Simulation summary

At the DFT-r2SCAN level, Sn2CdBeP4 (I-4) shows an elastic constant C33 of 113.7 GPa, an elastic constant C44 of 53.43 GPa, a Poisson's ratio νH in the Hill approximation of 0.259, a polycrystalline P-wave velocity of 5.349 km/s, a vt (polycrystal) of 3.050 km/s and an elastic-constant Debye temperature TD of 357.2 K.
At the DFT-PBEsol level, Nb3ZrN4 (P-6m2) shows an elastic constant C33 of 648.9 GPa, an elastic constant C44 of 180.0 GPa, a Poisson's ratio νH in the Hill approximation of 0.244, a polycrystalline P-wave velocity of 8.411 km/s, a vt (polycrystal) of 4.894 km/s and an elastic-constant Debye temperature TD of 732.9 K.